DFT results

Task: estimate the DFT (r2SCAN) result for an iron-on-copper substitution (12-fold site) in Cu2Sb (space group #129) (site fraction 1/16).
Answer: density of states within about 0.4 eV of the Fermi level 0.315 states/eV per atom, spin polarisation near the Fermi level -13.65 % and largest spin moment on one atom 2.483 μB

Task: estimate the DFT (LDA) result for neutral hafnium on the titanium site (site 1 of 2) in HfZrTi4N6 (space group #12) (calculated in a cell of 24 atoms).
Answer: density of states within about 0.4 eV of the Fermi level 0.375 states/eV per atom

Task: estimate the DFT-PBE result for a neutral nickel vacancy in NiS (space group #164) (calculated in a cell of 36 atoms).
Answer: density of states within about 0.4 eV of the Fermi level 0.750 states/eV per atom

Q: What does DFT-PBEsol give for an oxygen-on-nitrogen substitution in ScHfCN (space group #160) (dopant: O, 14.3%) (remark: doubtful: the average over energy may be far from the value at the Fermi level itself, and can even change the other way)?
A: The density of states within about 0.4 eV of the Fermi level is 0.102 states/eV per atom.

Task: estimate the DFT (r2SCAN) result for MnFe2Co4Ni5 (space group #47).
Answer: density of states within about 0.4 eV of the Fermi level 0.677 states/eV per atom, spin polarisation near the Fermi level -52.63 % and largest spin moment on one atom 3.203 μB

Task: estimate the DFT (r2SCAN) result for a neutral O interstitial in WC-type NbN (space group P-6m2) (36-atom cell).
Answer: density of states within about 0.4 eV of the Fermi level 0.080 states/eV per atom

Q: What does DFT (r2SCAN) give for ZrN (space group #194)?
A: The density of states within about 0.4 eV of the Fermi level is 0.249 states/eV per atom.

Q: What does DFT-PBEsol give for Zr2CSn MAX phase (space group #194)?
A: The density of states within about 0.4 eV of the Fermi level is 0.358 states/eV per atom.